| crystal | space group | method | result |
|---|---|---|---|
| triclinic Ag2Mo2O7 | - | DFT-r2SCAN | mean Bader charge (Ag) 0.77 e; mean Bader charge (Mo) 2.77 e; mean Bader charge (O) -1.01 e |
| Hf3AgC | Cmcm | DFT-r2SCAN | mean Bader charge (Hf) 1.39 e; mean Bader charge (Ag) -1.80 e; mean Bader charge (C) -2.37 e |
| MnPdO6 | P1 | r2SCAN+rVV10 | mean Bader charge (Mn) 2.03 e; mean Bader charge (Pd) 1.59 e; mean Bader charge (O) -0.60 e |
| KCeCu2F8 | I422 | r2SCAN+U | mean Bader charge (K) 0.90 e; mean Bader charge (Ce) 2.45 e; mean Bader charge (Cu) 1.35 e; mean Bader charge (F) -0.76 e |
| Rh2Ge3 | C2/m | DFT-r2SCAN | mean Bader charge (Rh) -0.51 e; mean Bader charge (Ge) 0.34 e |
| CaYAgTe3 | C2/m | r2SCAN+rVV10 | mean Bader charge (Ag) 0.07 e; mean Bader charge (Ca) 1.49 e; mean Bader charge (Y) 1.85 e; mean Bader charge (Te) -1.14 e |
| SrAgGaF6 | P-31c | DFT-r2SCAN | mean Bader charge (Ag) 0.81 e; mean Bader charge (Sr) 1.75 e; mean Bader charge (Ga) 2.18 e; mean Bader charge (F) -0.79 e |
| Ni2PdSe6 | C2/m | r2SCAN+rVV10 | mean Bader charge (Ni) 0.49 e; mean Bader charge (Pd) 0.26 e; mean Bader charge (Se) -0.21 e |
| Na3Pu3SnSe8 | R-3m | r2SCAN+rVV10 | mean Bader charge (Na) 0.86 e; mean Bader charge (Pu) 1.75 e; mean Bader charge (Sn) 1.29 e; mean Bader charge (Se) -1.14 e |
| KAgMoBr6 | C2/c | r2SCAN+U+rVV10 | mean Bader charge (K) 0.85 e; mean Bader charge (Ag) 0.68 e; mean Bader charge (Mo) 1.57 e; mean Bader charge (Br) -0.52 e |
| Zr3Zn4Al2 | C2/m | DFT-r2SCAN | mean Bader charge (Zr) 1.28 e; mean Bader charge (Zn) -1.10 e; mean Bader charge (Al) 0.28 e |
| stannite Cu2HgSnS4 | - | DFT-r2SCAN | mean Bader charge (Cu) 0.55 e; mean Bader charge (Hg) 0.56 e; mean Bader charge (Sn) 1.51 e; mean Bader charge (S) -0.79 e |
| C22H20N2O3 | P1 | r2SCAN+rVV10 | mean Bader charge (C) 0.03 e; mean Bader charge (H) 0.06 e; mean Bader charge (O) -0.57 e; mean Bader charge (N) -0.12 e |
| In2Ga7Sn | Cmmm | DFT-r2SCAN | mean Bader charge (In) 0.21 e; mean Bader charge (Ga) -0.06 e; mean Bader charge (Sn) -0.02 e |
| Ba3Ni4In4 | I-43m | DFT-r2SCAN | mean Bader charge (Ba) 1.10 e; mean Bader charge (Ni) -0.47 e; mean Bader charge (In) -0.36 e |
| Ta2FeCo9 | P4/mmm | DFT-r2SCAN | mean Bader charge (Ta) 1.25 e; mean Bader charge (Fe) 0.31 e; mean Bader charge (Co) -0.31 e |